Calculated properties

1. MoGaO4 (I41md): BEEF-vdW max. atomic spin moment ms 0.869 μ_B
2. Ga₅As₃Sb₂ (I-4m2): SevenNet-l3i5 (machine-learned potential) ΔEf -0.24 eV atom⁻¹